Simulation summary

According to r²SCAN, CaY2O4 [Fd-3m, no. 227] has a highest zero-field quadrupole resonance frequency of the O nuclei of 0.053 MHz.
According to r2SCAN+U, NiAmAtO6 [P312, no. 149] has a highest zero-field quadrupole resonance frequency of the O nuclei of 1.41 MHz.